## atomic H adsorbed on Co/Si-terminated CoSi(100) precovered with 1.9 (EtCp) per nm², 1.56 nm² of surface per periodic cell
rev-vdW-DF2 results
nearest-neighbour H_ads–Co_surf distance: 1.51 Å

## atomic H adsorbed on Si-terminated CoSi2(111) precovered with 3.4 acac per nm², 1.49 nm² cell, acac: acetylacetonate
rev-vdW-DF2 results
remark: the surface itself rearranges; the layer rearranges into a lower form than its reference
nearest-neighbour H_ads–Co_surf distance: 1.52 Å